DFT results

Crystal  Space group  Method  Result
Rh1 Ru1 Ti2  P4/mmm, tetragonal  r²SCAN  single-crystal elastic constant C11 299 GPa; single-crystal elastic constant C12 191 GPa; single-crystal elastic constant C13 162 GPa; single-crystal elastic constant C33 335 GPa; single-crystal elastic constant C44 78.0 GPa; single-crystal elastic constant C66 77.7 GPa
Ag2 Ca1 Ga4  C2/m, monoclinic  r²SCAN  ρ × λ (worst axis) 16.8 ×10⁻¹⁶ Ω m²
Br1 O2 Sb1 Zn1  P21/m, monoclinic  r2SCAN+rVV10 shifted to the HSE06 gap  direct-transition absorption onset at α = 1 × 10⁴ cm⁻¹ 4.24 eV; calculated absorption edge offset above Eg 0.69 eV; direct-transition absorption onset at α = 10 × 10⁴ cm⁻¹ 4.29 eV; direct contribution to the absorption coefficient at 589 nm 0.00 per μm; maximum theoretical PV efficiency for a 0.5-micrometer-thick absorber (direct absorption only) 0.0 %
C15H8Br2O3  P-1, triclinic  r2SCAN+rVV10  n-type DOS effective mass 10 m_0; effective conduction band density of states (300 K) 8.1e+20 cm⁻³; spacing of the two lowest CBs 0.03 eV; effective hole mass 5.8 m_0; hole DOS effective mass 6.5 m_0; effective density of states in the valence band at room temperature 4.2e+20 cm⁻³
Ca2 Ga6 Ir1  C2/m, monoclinic  r²SCAN  single-crystal elastic constant C44 61.3 GPa; single-crystal elastic constant C55 44.6 GPa; single-crystal elastic constant C66 46.6 GPa; single-crystal elastic constant C15 -4.0 GPa; single-crystal elastic constant C25 10.2 GPa; single-crystal elastic constant C35 7.8 GPa
Li1 Ru3 Ta2  P4/mmm, tetragonal  r²SCAN  reflectivity for light of wavelength 450 nm 54 %; reflectivity for light of wavelength 550 nm 56 %; reflectivity for light of wavelength 633 nm 55 %; reflectivity for light of wavelength 650 nm 54 %
Cs3 Sb2 Y1  Ibam, orthorhombic  r2SCAN+rVV10  n-type DOS effective mass 0.52 m_0; effective conduction band density of states (300 K) 9.4e+18 cm⁻³; spacing of the two lowest CBs 0.26 eV; effective hole mass 0.74 m_0; hole DOS effective mass 1.1 m_0; effective density of states in the valence band at room temperature 2.9e+19 cm⁻³
Ag1 La1 Y1  I4mm, tetragonal  r²SCAN  σ_abs/V for a small spherical nanoparticle in water at λ = 400–700 nm 21 μm²/μm³; σ_abs/V for a small spherical nanoparticle in water at λ = 700–1350 nm 5.5 μm²/μm³
Zr3Au2Zn7  R-3m  r²SCAN  D(EF) with spin-orbit interaction 0.51 per eV per atom
Au2 Ta1 Zn1  P4/mmm, tetragonal  r²SCAN  average QTAIM atomic volume of Ta 14.5 Å3; average QTAIM atomic volume of Au 19.8 Å3; average QTAIM atomic volume of Zn 11.8 Å3
As1 I6 Li2 Rb1  R-3, rhombohedral  r2SCAN+rVV10  hole effective mass mh* in the (001) plane 2.2 m_0; mh* (∥ c) 32 m_0
Ag1 Ge1 Li4  Cmcm, orthorhombic  r²SCAN  occupation n_4d per Ag atom 9.8; occupied Ag 4d band center relative to the Fermi level -5.10 eV; occupation n_4s per Ge atom 1.6; occupied Ge 4s band center relative to the Fermi level -8.30 eV; occupation n_4p per Ge atom 4.0; occupied Ge 4p band center relative to the Fermi level -2.03 eV
La2AlSb4  P-4m2  r2SCAN+rVV10  Vzz(La) -4.39 ×10²¹ V/m²; η of the EFG at La 0.45; absolute value of eQV_zz/h at the lanthanum nucleus 21.8 MHz; highest NQR transition frequency for La 4.58 MHz; Vzz(Al) -0.19 ×10²¹ V/m²; η of the EFG at Al 0.00
Ag1 Li1 Np2 O2 Te2  P-4m2, tetragonal  HSE06  calculated energy gap 2.38 eV
Ir1 Sb1 Sc1  Pnma, orthorhombic  r²SCAN  electronic density of states at the Fermi level N(EF) 0.42 per eV per atom
Br6 Hg1 Rb2 Sn1  R-3, rhombohedral  r2SCAN+rVV10  occupation n_5p per Sn atom 1.5; occupation n_4p per Br atom 5.6; bromine 4p band centre (filled states only, valence band top at zero) -2.59 eV